At the RPBE-D3//r2SCAN+rVV10 level, N2H4 adsorbed on OH-terminated 4H-SiC(0001), with one OH on each top Si atom (non-dissociative adsorption, θ = 1.02 nm⁻²) (remark: not checked against measurements; an idealized termination) shows an E_slab+ads − E_slab − E_ads,free of -0.51 eV.

At the rev-vdW-DF2 level, SiBr3I surface species on an MoSi2(112) slab (tetragonal, Si-terminated) (remark: this method missed its lab check; an adsorbate has partly split) shows a chemisorption or physisorption energy (negative if bound) of -1.05 eV and a formation energy relative to HBr(g), SiH4(g), HI(g) and H2(g) of -3.95 eV.

At the HSE06-D3//r2SCAN+rVV10 level, 3-hexyne adsorbed on amorphous SiO2 with 4.1 Si-CH3 per nm² (non-dissociative adsorption, θ = 0.69 nm⁻²) (remark: not checked against measurements; one small patch, and a learned potential made the glass; at best metastable, as a reacted form is lower in r2SCAN+rVV10) shows an E_slab+ads − E_slab − E_ads,free of -0.75 eV.

At the optB88-vdW//rev-vdW-DF2 level, CH4 on Ru(0001) (remark: the same calculation in rev-vdW-DF2 missed its lab check) shows a chemisorption or physisorption energy (negative if bound) of -0.16 eV.

According to r2SCAN+rVV10, SiMe3Cl adsorbed on fluorinated monoclinic HfO2(-111), with 18.3 F per nm² (non-dissociative adsorption, θ = 0.76 nm⁻²) (remark: not checked against measurements; the surface is metastable, as it has a lower form; a bond of the surface opens) has an E_slab+ads − E_slab − E_ads,free of -0.69 eV.

According to rev-vdW-DF2, H2 on Al-terminated Al3Ti(110) (remark: this method missed its lab check) has a chemisorption or physisorption energy (negative if bound) of -0.05 eV.

At the RPBE-D3//r2SCAN+rVV10 level, atomic O adsorbed on hydroxylated α-Al2O3(0001), with 15.3 bridging OH per nm² (areal density of adsorbates: 0.73 nm⁻²) (remark: not checked against measurements) shows an E_slab+ads − E_slab − E_ads,free of -1.23 eV and an energy of adsorption from half an isolated O2 molecule of 1.67 eV.

At the rev-vdW-DF2 level, SiI3OC(CH3)(CHC(CH3)(O)) on the Si-terminated IrSi(011) surface (b < a < c) (remark: this method missed its lab check; a lower, chelated state may have been missed) shows a chemisorption or physisorption energy (negative if bound) of -2.54 eV and a ΔEf (references: CH4(g), H2O(g), SiH4(g), HI(g), H2(g)) of 0.37 eV.

At the optB88-vdW//rev-vdW-DF2 level, MoO2Br on Mo(110) (remark: the same calculation in rev-vdW-DF2 missed its lab check; some starts fell apart, so it may be short-lived) shows a chemisorption or physisorption energy (negative if bound) of -5.59 eV and a formation energy referenced to solid Mo and gas-phase HBr, H2O and H2 of -4.19 eV.

At the ωB97M-V//r2SCAN+rVV10 level, SiMe3(NHSiMe3) adsorbed on Ge(100)-(2×1), with one H on each dimer atom (non-dissociative adsorption, θ = 0.78 nm⁻²) (remark: not checked against measurements) shows an E_slab+ads − E_slab − E_ads,free of -0.65 eV.

According to ωB97M-V//r2SCAN+rVV10, Cl2 adsorbed on β-Si3N4(0001) with 6.0 F and 6.0 NH per nm² (coverage 0.67 per nm², intact) (remark: not checked against measurements) has an E_slab+ads − E_slab − E_ads,free of -0.33 eV.

At the r2SCAN+rVV10 level, SiMeCl3 adsorbed on Si(100)-(2×1), with one H on each dimer atom (coverage 0.85 per nm², intact) (remark: not checked against measurements) shows an E_slab+ads − E_slab − E_ads,free of -0.31 eV.

At the RPBE//rev-vdW-DF2 level, CH2CCH2/RhAl(110) with mixed Al/Rh termination (remark: the same calculation in rev-vdW-DF2 missed its lab check) shows a chemisorption or physisorption energy (negative if bound) of -0.65 eV and a formation energy relative to CH4(g) and H2(g) of 4.19 eV.

At the r2SCAN+rVV10 level, hexafluorobutadiene adsorbed on bare RuAl(110) (non-dissociative adsorption, θ = 1.00 nm⁻²) (remark: this method missed its lab check; at best metastable, as a reacted form is lower in r2SCAN+rVV10) shows an E_slab+ads − E_slab − E_ads,free of -2.75 eV.

According to optB88-vdW//rev-vdW-DF2, CH3CHO adsorbed on Rh(111) (remark: the same calculation in rev-vdW-DF2 missed its lab check; some starts fell apart, so it may be short-lived) has a chemisorption or physisorption energy (negative if bound) of -1.00 eV and a formation energy referenced to gas-phase CH4, H2O and H2 of 1.48 eV.

According to r2SCAN+rVV10//rev-vdW-DF2, adsorbed CH3C(CH3)O on the Si termination of C49-TiSi2(021) (indexed with a < c < b) (remark: the same calculation in rev-vdW-DF2 missed its lab check; the surface itself rearranges) has a chemisorption or physisorption energy (negative if bound) of -1.57 eV and a formation energy referenced to gas-phase CH4, H2O and H2 of 1.66 eV.